DFT results

r2SCAN+rVV10 run on F/a-Al2O3 at 7.2 F atoms nm⁻², surface Al atom (bonded to 2 F and 2 O, and to Cl of the adsorbate; 0.1 Å below the adsorbate-free surface's top heavy atom) beside intact adsorbed BCl3, coverage 0.90 per nm² (remark: one small patch, and a learned potential made the glass; the surface is metastable, as it has a lower form; partly dissociated, with a bond stretched by over 18%; at best metastable, as a reacted form is lower; a bond of the surface opens) finished: smallest bonded Al–F distance = 1.65 Å, longest Al–F bond length = 1.85 Å, smallest bonded Al–O distance = 1.77 Å, longest Al–O bond length = 1.84 Å, surface–adsorbate Al–Cl bond length = 2.59 Å